- bare β-Si3N4(0001), C atom (in CF2; bonded to 2 F, and to N of the surface) of reacted CF4 (split into CF2 (on N) and 2 × F (on Si)), coverage 0.67 per nm²: r2SCAN+rVV10 (remark: the surface is metastable, as it has a lower form; other products may be lower) bond length C-F 1.31 Å, bond length C-N (to the surface) 1.23 Å, height above the adsorbate-free surface's top heavy atom 1.9 Å